Computed values

formula; symmetry; experiment; theory; result
rhombohedral DyMg5CuAg3; R3m, No. 160; -; PBEsol, quasi-harmonic to first order; "orientationally averaged linear TEC α at T = 300 K (GGA-PBEsol) 20.6 ×10⁻⁶ K⁻¹; Grüneisen γ (PBEsol, 300 K) 1.81; thermal pressure coefficient αK_T at 300 K (PBEsol) 3.78 MPa/K"
rock-salt MgS; Fm-3m, No. 225; linear thermal expansion coefficient = 14.6 10⁻⁶/K (cubic); PBEsol, quasi-harmonic to first order; "orientationally averaged linear TEC α at T = 300 K (GGA-PBEsol) 15.9 ×10⁻⁶ K⁻¹; DFT-PBEsol average linear TEC in the range 300–1000 K 17.1 ×10⁻⁶ K⁻¹; Grüneisen γ (PBEsol, 300 K) 1.70"
tetragonal BaPd2Cd4; P42/mnm, No. 136; -; PBEsol, quasi-harmonic to first order; "orientationally averaged linear TEC α at T = 300 K (GGA-PBEsol) 15.9 ×10⁻⁶ K⁻¹; DFT-PBEsol average linear TEC in the range 300–1000 K 16.3 ×10⁻⁶ K⁻¹; Grüneisen γ (PBEsol, 300 K) 1.83; thermal pressure coefficient αK_T at 300 K (PBEsol) 3.40 MPa/K"
orthorhombic Y2ZrTc; Pnma, No. 62; -; PBEsol, quasi-harmonic to first order; "orientationally averaged linear TEC α at T = 300 K (GGA-PBEsol) 7.2 ×10⁻⁶ K⁻¹; DFT-PBEsol average linear TEC in the range 300–1000 K 7.5 ×10⁻⁶ K⁻¹; Grüneisen γ (PBEsol, 300 K) 0.95; thermal pressure coefficient αK_T at 300 K (PBEsol) 1.59 MPa/K"
orthorhombic ScB2C2; Pmc21, No. 26; -; PBEsol, quasi-harmonic to first order; "orientationally averaged linear TEC α at T = 300 K (GGA-PBEsol) 4.7 ×10⁻⁶ K⁻¹; DFT-PBEsol average linear TEC in the range 300–1000 K 6.5 ×10⁻⁶ K⁻¹; Grüneisen γ (PBEsol, 300 K) 1.03; thermal pressure coefficient αK_T at 300 K (PBEsol) 2.40 MPa/K"
PaIr2P2; P-3m1; -; PBEsol, quasi-harmonic to first order; "orientationally averaged linear TEC α at T = 300 K (GGA-PBEsol) 6.4 ×10⁻⁶ K⁻¹; DFT-PBEsol average linear TEC in the range 300–1000 K 6.9 ×10⁻⁶ K⁻¹; Grüneisen γ (PBEsol, 300 K) 1.73; thermal pressure coefficient αK_T at 300 K (PBEsol) 3.87 MPa/K"
tetragonal Tm2AlGe2; P4/mbm, No. 127; -; PBEsol, quasi-harmonic to first order; "orientationally averaged linear TEC α at T = 300 K (GGA-PBEsol) 14.6 ×10⁻⁶ K⁻¹; DFT-PBEsol average linear TEC in the range 300–1000 K 15.4 ×10⁻⁶ K⁻¹; Grüneisen γ (PBEsol, 300 K) 1.88; thermal pressure coefficient αK_T at 300 K (PBEsol) 3.78 MPa/K"
rhombohedral Zr2B2C; R-3m, No. 166; -; PBEsol, quasi-harmonic to first order; "orientationally averaged linear TEC α at T = 300 K (GGA-PBEsol) 5.1 ×10⁻⁶ K⁻¹; DFT-PBEsol average linear TEC in the range 300–1000 K 6.5 ×10⁻⁶ K⁻¹; Grüneisen γ (PBEsol, 300 K) 1.39; thermal pressure coefficient αK_T at 300 K (PBEsol) 3.57 MPa/K"